Computed values

formula & case & theory & remark & specific resistance added to the clean boundary's [fΩ m²] & specific resistance [fΩ m²] & mean electron reflection probability [%] & Landauer conductance per area [×10¹⁵ S/m²] \\
\hline
Ag at the symmetric (11$\bar{2}$3)[1$\bar{1}$00] tilt GB in Ru (hcp) & substituted for Ru, areal solute concentration 1.21 atoms/nm² & r2SCAN + Landauer transport & this method missed its lab check on pure metals' clean boundaries; may not be converged & 0.019 & 0.669 & 53.8 & 0.8046 \\